DFT results

CdO in I4/m by DFT-r2SCAN → ΔE(VB1–VB2) 0.11 eV
Tl2CdSnS4 in I-42m, tetragonal by r²SCAN+rVV10 → ΔE(VB1–VB2) 1.07 eV
LuAsP4 in P2_1/m, monoclinic by DFT-r2SCAN → ΔE(VB1–VB2) 0.13 eV
K3ZrS3 in C2/m by r²SCAN+rVV10 → ΔE(VB1–VB2) 2.91 eV
CeMgS3 in P2_1/m, monoclinic by DFT-r2SCAN → ΔE(VB1–VB2) 0.81 eV
K3InF4 in Pmn21 by DFT-r2SCAN → ΔE(VB1–VB2) 0.00 eV
GaNbF6 in P312, trigonal by DFT-r2SCAN → ΔE(VB1–VB2) 2.63 eV
Sr2CaTi3O9 in P4/mmm by DFT-r2SCAN → ΔE(VB1–VB2) 0.00 eV
BaSnF6 in R-3, rhombohedral by DFT-r2SCAN → ΔE(VB1–VB2) 0.00 eV
DyAlO3 in Pnma by DFT-r2SCAN → ΔE(VB1–VB2) 0.00 eV
RaMgBiH in P3m1 by r²SCAN+rVV10 → ΔE(VB1–VB2) 0.00 eV
LiYMg2S4 in P2/m, monoclinic by DFT-r2SCAN → ΔE(VB1–VB2) 0.03 eV
C12H16NiO2S8 in P-1 by r²SCAN+rVV10 → ΔE(VB1–VB2) 0.09 eV
K3Ta2AsS11 in Cc, monoclinic by DFT-r2SCAN → ΔE(VB1–VB2) 0.00 eV
TlIrCl6 in R-3m, rhombohedral by r²SCAN+rVV10 → ΔE(VB1–VB2) 0.00 eV
Li2B2S7 in C2/c, monoclinic by DFT-r2SCAN → ΔE(VB1–VB2) 0.00 eV